Computed values

Q: What does r2SCAN give for NaLa₂SbO₆(101) [P2₁/c]?
A: The specific surface energy is 1.1 J m⁻².

Task: estimate the r2SCAN+rVV10 result for Mg8Te7S [P-43m].
Answer: calculated E_gap 2.8 eV

Task: estimate the r2SCAN result for K₂Sc₆S₉(0001) [P3̄1m].
Answer: specific surface energy 0.4 J m⁻²

Q: What does LDA give for Ir₂Sn₄GeSi [P2₁]?
A: The shear modulus G is 45 GPa and the modulus of elasticity in tension is 118 GPa.

Q: What does G₀W₀@r2SCAN (with r2SCAN's spin-orbit coupling added) give for Ga₂Ge₂AsTe [R3̄m]?
A: The calculated E_g^dir (G0W0+SOC) is 1.10 eV and the lowest direct bandgap relative to the fundamental bandgap (one-shot GW with spin-orbit interaction) is 0.40 eV.

Q: What does r2SCAN+rVV10 give for ordered In₀.₅Al₀.₅P [F4̄3m]?
A: The mean specific surface energy of the Wulff polyhedron is 0.97 J m⁻², the particle flatness (Wulff model) is 1, the elongation of the crystal's equilibrium form is 1, the degree of sphericity of the equilibrium crystal habit is 0.92 and the E_f of a 5 nm nanoparticle is -0.334 eV per atom.

Q: What does r2SCAN+D4 give for Sb7Te [R3m]?
A: The magnetization M is 0.0 μ_B/atom.

Q: What does r2SCAN+rVV10 give for AgMgBeAlSe₄ [I4̄]?
A: The magnetization M is 0.0 μ_B/atom.

Q: What does a fit to the RPA's screening (on r2SCAN's bands) give for CdGa2GeN4 [I-42m]?
A: The range-separation parameter is 1.41 Å⁻¹.

Task: estimate the r2SCAN result for FeAlCrO₄ [P4₁22].
Answer: shear modulus G 90 GPa and modulus of elasticity in tension 236 GPa

Task: estimate the HSE06+D3 result for ScGeSe [P3̄m1].
Answer: magnetization M 0.0 μ_B/atom

Q: What does r2SCAN+D4 give for hafnium pentatelluride (HfTe₅) [Cmcm]?
A: The exfoliation energy is 13.3 meV/Å^2.

Task: estimate the r2SCAN result for ScTi₃Ni₁₂ [Im3̄m].
Answer: average energy of a set of vacancies 1.97 eV

Q: What does HSE06 give for LiCuSiS₃ [Cc]?
A: The calculated E_gap is 3.1 eV.

Q: What does r2SCAN give for the (0001) surface of Ni4Cu7Ga [P63]?
A: The specific surface energy is 1.5 J m⁻².

Q: What does r2SCAN give for SrTiN₂ [P4/nmm]?
A: The volume per atom is 14 Å³/atom.